Calculated properties

| Crystal | Symmetry | System | Functional | Distance from Cd to its farthest first-shell neighbor [Å] | ⟨ε$_⊥$⟩ [%] |
|---|---|---|---|---|---|
| Ag$_2$CdSiS$_2$Se$_2$ | C2 | +1.6% uniaxial strain along [010] | hybrid DFT (HSE06) | 2.680 | -0.643 |